{"compound": "ThFe4Ni8", "space_group": "#139", "system": "transition: Curie", "method": "r2SCAN linear response", "mean-field Curie temperature from linear-response theory [K]": 1883, "Weiss temperature from linear-response exchange parameters [K]": 1883, "width of the magnon spectrum calculated by linear response [meV]": 385, "spin wave stiffness coefficient calculated by the linear-response method [meV Å²]": 588}